Simulation summary

formula & symmetry & theory & remark & formation enthalpy [eV per atom] & measured \\
\hline
rhombohedral NiRh$_{4}$Si$_{2}$ & R$\bar{3}$m & GGA-PBEsol & - & -0.61 & - \\
monoclinic SiO$_{2}$ & C2/m & HSE06 hybrid DFT & doubtful: it includes the strain energy of another functional's geometry & -2.92 & SiO2 (alpha, P3121): formation enthalpy -910.94 kJ/mol (298 K) \\
fluorite NpO$_{2}$ & - & GGA-PBEsol & - & -3.07 & formation enthalpy -1074 kJ/mol (single crystal, 298.15 K) \\
tetragonal PtW$_{4}$Ta$_{5}$ & P4/mmm & r2SCAN meta-GGA & - & -0.19 & - \\